DFT results

| Formula | Symmetry | Functional | Result |
|---|---|---|---|
| Be8SiC5 | I-4m2 | DFT (r2SCAN) | density 2.63 g/cm³; energy above competing phases 78 meV/atom; cohesive energy 5.44 eV/atom |
| RuGdO4 | Pca21 | DFT (r2SCAN) | energy of formation -2.21 eV per atom |
| NbCrS2 | Pc | r2SCAN+rVV10 | volume 15.9 Å³ per atom |
| ordered Mg0.5Zn0.5Be2N2 | P-3m1 | DFT (r2SCAN) | volume 7.6 Å³ per atom |
| WLiN2 | P63/mmc | DFT (r2SCAN) | density 9.37 g/cm³; energy above competing phases 109 meV/atom; states at Fermi level 0.43 per eV per atom |
| ordered GeSe0.8S0.2 | R-3m | r2SCAN+rVV10 | volume 23.2 Å³ per atom |
| AlFe7 | Im-3m | DFT (r2SCAN) | density 7.28 g/cm³; energy above competing phases 6 meV/atom; cohesive energy 4.63 eV/atom; states at Fermi level 0.37 per eV per atom |
| ScMo2N3 | C2/m | DFT (r2SCAN) | net moment 0.00 μB per atom |